Formula  Symmetry  Case  Method  Remark  Result
monoclinic ferrocene (C10H10Fe)  -  under 1 GPa  r²SCAN+D3(BJ)  -  first-shell Fe bond distance (max.) 2.034 Å; volume change -6.751 %
Fe2Pd3Ni3  Pmmm, No. 47  biaxial ε_∥ = -1%, (001) plane  DFT (PBEsol)  -  first-shell Fe bond distance (max.) 2.668 Å; relative change in the (001) interplanar spacing 1.197 %
Fe3PtPd2Ni2  Amm2, No. 38  biaxial ε_∥ = -1%, (010) plane  DFT (PBEsol)  -  first-shell Fe bond distance (max.) 2.701 Å
VFe2Pt2  C2/m, No. 12  +1% strain applied along the [010] axis  DFT (PBEsol)  doubtful  first-shell Fe bond distance (max.) 2.703 Å; average strain perpendicular to the loading direction -0.400 %
Fe3CoMn2  C2/m  +1.6% biaxial strain in the (001) plane  DFT (PBEsol)  doubtful  first-shell Fe bond distance (max.) 2.499 Å; relative change in the (001) interplanar spacing -1.103 %
FeCoPtNi  Pmmm, No. 47  biaxial ε_∥ = -0.5%, (001) plane  DFT (PBEsol)  -  first-shell Fe bond distance (max.) 2.579 Å; relative change in the (001) interplanar spacing 0.510 %
MnFe3Co2Ni2  Amm2, No. 38  under 5 GPa  DFT (PBEsol)  doubtful  first-shell Fe bond distance (max.) 2.475 Å; volume change -2.409 %
Fe3CoPt2Ni2  Pmmm, No. 47  +0.75% strain applied along the [100] axis  DFT (PBEsol)  -  first-shell Fe bond distance (max.) 2.596 Å; average strain perpendicular to the loading direction -0.275 %